First-principles data

the cleavage of the Ti–O bond by aqueous HF2⁻ in the Ti(OH)3-OTi(OH)3 cluster model of TiO2 (3 extra explicit H2O, [etchant] = 1 M, incoming ligand coordinates to the metal first) was studied in PBE0-D3(BJ)/SMD//B3LYP-D4 (remark: this method missed its lab check; includes the metal's uptake of water; the metal may hold too few waters; forms with a further bridge, which can be much lower, were left out), where its ΔGPC relative to isolated reactants (T = 25 °C) equals -1.3 kJ mol⁻¹.
Within PBE0-D3(BJ)/SMD//B3LYP-D4, the aqueous cleavage of the Ga-O bond of Ga(OH)2(H2O)-OSn(OH)3 (a cluster model of an oxide of In, Ga, Zn or Sn, such as IGZO or ITO) by oxalic acid (3 extra explicit H2O, [etchant] = 1 M, incoming ligand coordinates to the metal first) (remark: this method missed its lab check; includes the metal's uptake of water; the metal may hold too few waters; forms with a further bridge, which can be much lower, were left out) is found to have a ΔGPC relative to isolated reactants (T = 25 °C) of -105.7 kJ mol⁻¹.
Within ωB97M-V/C-PCM//B3LYP-D4, the aqueous oxidation of the Si-Ge bond of Si(OH)3-Ge(SiH3)3 (a cluster model of SiGe) by HO2⁻ (3 further explicit waters, etchant at 1 mol/L, multistep oxidation) (remark: this method missed its lab check) is found to have a ΔGPC relative to isolated reactants (T = 25 °C) of -450.5 kJ mol⁻¹.